DFT results

Crystal, System, Theory, Remark, Result
V_As–O complex near the interface of Al2O3 with As-terminated In0.5Ga0.5As(001), "depth 1.1 Å in the In0.5Ga0.5As, upper As-terminated (001) face against Al2O3, interface 1", HISS, one site in one model; one charge is only metastable; includes a wider rearrangement of the stack; the same calculation in HSE06 missed its lab check, "E(0/-1) − E_V, with E_V of In0.5Ga0.5As -0.40 eV"
In on P's site near the interface of pseudomorphic In0.5Ga0.5As on InP(001), "5.2 Å into the InP from interface 1, at a site bonded to 4 In", TASK, one site in one model; one charge is only metastable; the same calculation in HSE06 missed its lab check, "E(-1/-2) − E_V, with E_V of In0.5Ga0.5As 0.86 eV"
an As vacancy near the interface of pseudomorphic In0.5Al0.5As on In0.5Ga0.5As(001), "5.1 Å into the In0.5Al0.5As from interface 1, at a site bonded to 2 Al + 2 In", r²SCAN, one site in one model; one charge is only metastable; the defect moves or rebonds away from this site; not converged with the cell's size; the same calculation in HSE06 missed its lab check, "E(-1/-3) − E_V, with E_V of In0.5Ga0.5As 0.96 eV"